BaSnTi$_{2}$O$_{6}$ (No. 38) was studied in PBE, where its electron band mass equals 1.09 m_0.

In the lab, Rh (Fm-3m) shows a C12 of 194 GPa (fcc, 300 K), a Poisson's ratio of 0.27 and a longitudinal speed of sound of 6190 m/s, or 6.19 km/s (fcc, 293 K). Within PBEsol, rhodium (No. 225) (remark: doubtful) is found to have an elastic stiffness coefficient c$_{12}$ of 208.3 GPa, a Poisson's ratio (Hill) of 0.253 and an aggregate compressional wave velocity V$_{P}$ of 6.470 km/s.

Within PBE+U, GdAu$_{4}$Al$_{8}$Si (No. 139) is found to have an atomic volume of 19 Å^3/atom.

Within PBE, chalcopyrite copper gallium telluride (+0.75% [001] uniaxial strain) is found to have an atomic volume of 28 Å^3/atom.

Within PET-OMat-S (machine-learned potential), FeTaO4 (Cmmm) (remark: not the ground state) is found to have an atomic volume of 12 Å^3/atom.

Li$_{4}$ZrTiSi$_{2}$O$_{10}$ (No. 99) (+2.4% (001) biaxial strain, out-of-plane dimension fixed) was studied in HSE06, where its calculated E$_{g}$ equals 5.0 eV.

Ga2AlP3 (Cm) was studied in PBE, where its atomic volume equals 21 Å^3/atom.

LiInOTe (No. 25) (-0.8% biaxial strain parallel to (001)) was studied in PBE, where its density of states within about 0.2 eV of the Fermi energy equals 0.227 states/eV per atom and its ⟨v$_{F}$⟩ equals 4.840 10⁵ m/s.

arsenic pentafluoride (No. 87) (+1% biaxial strain parallel to (001)) was studied in rev-vdW-DF2, where its unit-cell edge length c equals 3.873 Å, its ρ$_{calc}$ equals 3.441 g/cm³, its maximum distance from F to its first-shell neighbors equals 1.936 Å and its strain perpendicular to the (001) plane equals -0.066 %.

Within PBEsol, CdZnO$_{2}$ (No. 160) (+2% biaxial strain parallel to (0001)) (remark: without LO-TO splitting) is found to have a maximum zone-center phonon frequency (no LO-TO splitting) of 543 1/cm.

Within PBEsol, MgCdSSe (No. 25) (+1% [010] uniaxial strain) is found to have an atomic volume of 25 Å^3/atom.

Within PBE, rubidium molybdate (No. 12) (+3% strain along [100], no Poisson relaxation) (remark: doubtful) is found to have an electron band mass of 2.00 m_0.